First-principles data

Ba3Sc4O9 (space group R-3m) was studied in HSE06, where its calculated smallest direct gap equals 5.27 eV.